Simulation summary

monoclinic HfO2 (P2_1/c, no. 14), Ba–Zr defect pair (Ba_Hf–Zr_Hf) | r2SCAN (remark: the host may rearrange around Ba_Hf–Zr_Hf(0); the host may rearrange around Ba_Hf(0)) | complex binding energy for Ba_Hf^× + Zr_Hf^× -> (Ba_Hf-Zr_Hf)^× (positive if bound) 0.03 eV